Computed values

compound	symmetry	functional	result
ordered Ta0.75Nb0.25Ru	I4/mmm	WC	density of states within about 0.2 eV of the Fermi energy 0.827 states/eV per atom
Al3Zr2	Cmcm	r2SCAN	K0 113 GPa